According to DFT-HSE06, a (11-20)-oriented film of KCaCO3F (about 8 Å thick, with Se for the outermost O) has an electron affinity of 1.96 eV.
According to DFT-PBEsol, an orthorhombic TaNbAsP(010) slab in Imm2 (3.4 Å film) (remark: doubtful: it includes the strain energy of another functional's geometry) has a surface energy of 2.08 J/m².
According to DFT-PBEsol, TiCo2Al in P4/mmm has a density of states within about 0.2 eV of the Fermi level of 0.697 states/eV per atom and a mean Fermi velocity of 2.810 10⁵ m/s.
According to DFT-PBEsol, orthorhombic Fe8Co4NiPd3 in Pmm2 has a volume of 11.7 Å³ per atom.